Sr₄BiTe₃ in Pm3̄m, neutral Bi(Sr) (next to 6 Te), 32-atom supercell, referenced to the pure elements
functional: PBEsol
formation energy E_f: 3.07 eV

ScHf2NbO8 in I-4, neutral Hf vacancy (4-fold site), 24-atom cell, from the pure elements
functional: BEEF-vdW
remark: doubtful: it includes the strain energy of another functional's geometry
formation energy E_f: 15.88 eV

HfZrTaS₆ in P312, neutral Hfᵢ, 27-atom supercell, referenced to the pure elements
functional: rVV10
formation energy E_f: -1.61 eV

YAg₆Al₄ in P6̄m2, neutral V(Al) (10-fold site), 33-atom supercell, referenced to the pure elements
functional: r²SCAN+SOC
remark: doubtful: it includes the strain energy of another functional's geometry
formation energy E_f: 1.28 eV

Ca4AuAg2 in R-3m, neutral Ca vacancy (5-fold site), 28-atom cell, from the pure elements
functional: r²SCAN+SOC
remark: doubtful: it includes the strain energy of another functional's geometry
formation energy E_f: 1.39 eV

copper sulfate (CuSO₄), neutral V(O) (2-fold site) in a sheet, 24-atom supercell, referenced to the pure elements
functional: TM
remark: doubtful: it includes the strain energy of another functional's geometry
formation energy E_f: 2.49 eV

Sc3Ru2In3 in P31m, neutral Ru-on-Sc antisite, 24-atom cell, from the pure elements
functional: r2SCAN
formation energy E_f: 2.00 eV

ScTaFe₄ in F4̄3m, neutral Cᵢ, 24-atom supercell, referenced to the pure elements
functional: PBEsol
formation energy E_f: 0.75 eV

In₆N₅As in Cm, neutral V(N) (site 3 of 3), 36-atom supercell, referenced to the pure elements
functional: r²SCAN+D4
formation energy E_f: 1.15 eV

Y3MoC3 in Cmcm, neutral Y vacancy (site 1 of 2), 28-atom cell, from the pure elements
functional: HSE06
remark: doubtful: it includes the strain energy of another functional's geometry
formation energy E_f: 4.24 eV

Ga₈P₃As₂Sb₃ in P3m1, neutral Pᵢ, 48-atom supercell, referenced to the pure elements
functional: r²SCAN+rVV10
remark: doubtful: it includes the strain energy of another functional's geometry
formation energy E_f: 2.01 eV

Cd₂SSe in P1̄, neutral V(Se) (site 2 of 2), 36-atom supercell, referenced to the pure elements
functional: WC
remark: doubtful: it includes the strain energy of another functional's geometry
formation energy E_f: 1.76 eV